rhombohedral Hg2AsBr (R3m) was studied in LDA, where its ΔH_f equals -0.21 eV atom⁻¹.